crystal; symmetry; functional; remark; average electron effective mass [m0]
Co₄P₄TeSe₃; Pc, #7; SOGGA; -; 1.61
Sr₄PSbI₂; P2/m, #10; GGA-PBEsol; doubtful; 0.37